Computed values

r2SCAN+rVV10 run on RuY2Te2 [I-42d] finished: formation energy = -1.12 eV/atom
PBEsol+DMFT at 600 K with J = 0.44 eV and a fixed double counting run on Co3Si [Fm-3m], j: 0.44, double counting: fixed, kelvin: 600 finished: relative DMFT spectral weight of the magnetic ions at the poorer gap edge (taken as 0 for no gap or a gap set by a wide band) = 0.0 %
derived from diffusion Monte Carlo on cohesion (with LDA's fixed nodes, against r2SCAN+rVV10) run on KBrO3 [R3m] finished: decrease in E_coh on going to DMC = 0.20 eV/atom
GGA-PBE run on FeCa2H6 [Fm-3m] finished: mass density = 2.73 g/cm³, E_coh per atom = 3.03 eV/atom
r²SCAN run on Pt2Hf6O [I4/mmm] finished: formation energy = -1.11 eV/atom
GGA-PBEsol run on NiTiP [Pnma] finished: total magnetic moment per atom = 0.00 μB per atom
DD-r2SCANH with spin-orbit coupling run on pyrite-type SnO2 finished: computed band gap = 3.48 eV; vs observed: SnO2 (tetragonal, P42/mnm): band gap 3.54 eV (300 K)
r²SCAN run on Sc3B5C [P-62m] finished: total magnetic moment per atom = 0.00 μB per atom
DD-RSH-CAM with spin-orbit coupling run on Hf2Ba3O7 [I4/mmm] finished: computed lowest direct band-to-band transition energy minus band gap in DD-RSH-CAM = 0.10 eV
GGA-PBE run on PbPt8 [I4/mmm] finished: formation energy = 0.01 eV/atom
HSE06 run on Al2CdSeS3 [R-3m] finished: computed band gap = 2.89 eV
a learned potential, on a structure that the potential relaxed and DFT didn't run on MnBaO2 [Cmce] finished: volume after relaxation with a machine-learning interatomic potential instead of DFT = 16.67 Å³ per atom, MLIP formation energy (MLIP-relaxed structure, no DFT relaxation) = -2.441 eV/atom, machine-learned force field energy above the hull of competing phases (MLFF-optimised geometry, not optimised by DFT) = 56 meV atom⁻¹
r2SCANh run on VI2 [Pbcn] finished: band gap calculated with the r2SCANh hybrid functional = 2.80 eV, offset of the lowest direct bandgap above the fundamental bandgap with the r2SCANh hybrid functional = 0.06 eV
r²SCAN run on NbBiBa2O6 [I4/m] finished: mass density = 7.09 g/cm³, decomposition energy (negative if stable) = 23 meV atom⁻¹, E_coh per atom = 5.68 eV/atom
r2SCAN+rVV10 run on InBaS2Br [C2221] finished: mean atomic volume = 31.1 Å³ per atom
r2SCAN+U run on NASICON-type FeTi4P6O24 finished: formation energy = -2.76 eV/atom